Compound; System; Method; Remark; Decadic logarithm of the maximum rate coefficient in s⁻¹ at 300 °C in 100 Pa of N₂
gas-phase reaction Al(N(CH3)2)2Br → Al(N(CH3)2)2 + Br; -; a collision-limit estimate on PBE0-D3(BJ) with Lindemann falloff; not checked against measurements; -22.2
gas-phase reaction SiH2(CH3)2 → SiH(CH3)2 + H; -; a collision-limit estimate on PBE0-D3(BJ) with Lindemann falloff; not checked against measurements; -16.6
gas-phase reaction RuOF4 → RuF4 + O; -; a collision-limit estimate on PBE0-D3(BJ) with Lindemann falloff; "not checked against measurements; the products need a change of spin"; -11.1
the gas-phase reaction Hf(N(CH3)2)3Cp → Hf(N(CH3)2)2Cp + N(CH3)2; -; a collision-limit estimate on ωB97M-V//PBE0-D3(BJ) with Lindemann falloff; not checked against measurements; -14.1
the gas-phase reaction SiBr(CH3)3 → Si(CH3)3 + Br; -; a collision-limit estimate on r2SCAN-D4//PBE0-D3(BJ) with Lindemann falloff; not checked against measurements; -20.4
the gas-phase reaction HBr → Br + H; -; a collision-limit estimate on CCSD(T)//PBE0-D3(BJ) with Lindemann falloff; not checked against measurements; -25.8
gas-phase reaction CH3NHCH2CH2N(CH3)CH3 → CH3NHCH2CH2NCH3 + CH3; -; a collision-limit estimate on ωB97M(2)//PBE0-D3(BJ) with Lindemann falloff; not checked against measurements; -9.9
gas-phase reaction WOCl → WO + Cl; -; a collision-limit estimate on r2SCAN-D4//PBE0-D3(BJ) with Lindemann falloff; "not checked against measurements; spin-orbit coupling is treated only roughly; a ground state's spin is unsure"; -34.3
gas-phase reaction Al(C2H5)2(dmap) → Al(CH3NCH2CH(CH3)O)(C2H5)2 + CH3; dmap: 1-dimethylamino-2-propoxide; a collision-limit estimate on CCSD(T)//PBE0-D3(BJ) with Lindemann falloff; not checked against measurements; -10.0
gas-phase reaction ZrCpCl3 → ZrCl3 + Cp; -; a collision-limit estimate on r2SCAN-D4//PBE0-D3(BJ) with Lindemann falloff; not checked against measurements; -16.7
gas-phase reaction SiF(CH3)3 → SiF(CH3)2 + CH3; -; a collision-limit estimate on r2SCAN-D4//PBE0-D3(BJ) with Lindemann falloff; not checked against measurements; -14.6
gas-phase reaction Ir(Me-amd)(CO)2 → Ir(Me-amd)(CO) + CO; Me-amd: N,N'-dimethylacetamidinate; a collision-limit estimate on r2SCAN-D4//PBE0-D3(BJ) with Lindemann falloff; not checked against measurements; -9.4